At the DFT-PBEsol level, Mo$_4$MnFeB$_4$ (P4/m) shows a DOS within ~0.2 eV of E$_F$ of 0.480 states/eV per atom, a spin polarisation near the Fermi level of -14.90 % and a largest single-site spin moment (m$_{max}$) of 1.753 μ_B. At the WC level, Li$_2$NbOsO$_6$ (R-3) shows a DOS within ~0.2 eV of E$_F$ of 0.443 states/eV per atom, a spin polarisation near the Fermi level of 46.84 % and a largest single-site spin moment (m$_{max}$) of 0.820 μ_B. According to DFT-PBE, MnFe$_2$ (P-3m1) ((0001) biaxial strain, ε = -4.5%) has a DOS within ~0.2 eV of E$_F$ of 1.495 states/eV per atom and an average Fermi velocity of 3.196 10⁵ m/s. At the DFT (LDA) level, SiSbBr (P3m1) (with the lattice vectors of SiSbI) (remark: doubtful) shows a DOS within ~0.2 eV of E$_F$ of 0.297 states/eV per atom. According to AM05, CrB-type CaSi (-3% uniaxial strain parallel to [010]) has a DOS within ~0.2 eV of E$_F$ of 0.420 states/eV per atom and an average Fermi velocity of 3.454 10⁵ m/s. At the DFT-PBEsol level, PtPd$_2$NiSi$_4$ (Pm) shows a DOS within ~0.2 eV of E$_F$ of 0.303 states/eV per atom. According to DFT (LDA), SnSb$_7$ (R3m) (-0.5% uniaxial strain parallel to [11-20]) has a DOS within ~0.2 eV of E$_F$ of 0.317 states/eV per atom, a strain energy E$_s$ of 0.115 meV per atom and an applied uniaxial stress (σ > 0 for tension) of -0.296 GPa. At the DFT-PBEsol level, TbCo2Ni3 (Cmmm) (+1% biaxial strain in the (100) plane) shows a DOS within ~0.2 eV of E$_F$ of 1.772 states/eV per atom, a spin polarisation near the Fermi level of -73.01 %, a largest single-site spin moment (m$_{max}$) of 5.773 μ_B, a strain energy E$_s$ of 2.255 meV per atom and a half-trace of the in-plane stress tensor (compression negative) of 2.659 GPa.